| Compound | Space group | Theory | Result |
|---|---|---|---|
| triclinic C30H24Cl6N4O8Zn2 | P-1 | r2SCAN with spin–orbit coupling | spin splitting ΔEVB 0.00 meV; valence-band linear Rashba/Dresselhaus spin-splitting coefficient 0.00 eV Å; conduction band spin-splitting energy 0.00 meV; k-linear conduction-band spin-splitting coefficient 0.00 eV Å |
| tetragonal intermetallic SrMg2Ga2 | I4/mmm | DFT-r2SCAN | mean Bader charge on strontium atoms 1.35 e; mean Bader charge on magnesium atoms 1.35 e; mean Bader charge on gallium atoms -2.03 e |
| Zr2Pd2Cu | P4/mbm | DFT-r2SCAN | heat of formation -0.43 eV per atom |
| tetragonal intermetallic VAu6Zn | P4/mmm | DFT-r2SCAN | cell volume per atom 16.9 Å³ per atom |
| C12H11NO2S2 | P-1 | r2SCAN+rVV10 | shortest C–H bond length 1.08 Å; shortest C–N bond length 1.34 Å; shortest C–O bond length 1.36 Å; closest C–C contact distance 1.37 Å; shortest N–S bond length 1.65 Å; shortest C–S bond length 1.72 Å |
| trigonal Ni3Cr10O18 (nickel chromium oxide) | P-3 | r2SCAN+U | shortest Cr–O bond length 1.96 Å; shortest Ni–O bond length 2.03 Å |
| triclinic ScAlV2O6 (scandium aluminum vanadium oxide) | P1 | r2SCAN+U | electron effective mass along an axis tilted 21 degrees from [101] 6.2 mₑ; electron effective mass along an axis tilted 21 degrees from [11−1] 8.1 mₑ; electron effective mass along an axis tilted 16 degrees from [1−1−1] 12 mₑ |
| C12H24N2O6S2V | P1 | r2SCAN+rVV10 | occupation n_2p per N atom 3.7; N 2p-band center vs. VBM (occupied states) -5.85 eV; occupation n_1s per H atom 0.6; H 1s-band center vs. VBM (occupied states) -6.20 eV; occupation n_3d per V atom 3.1; V 3d-band center vs. VBM (occupied states) -2.98 eV |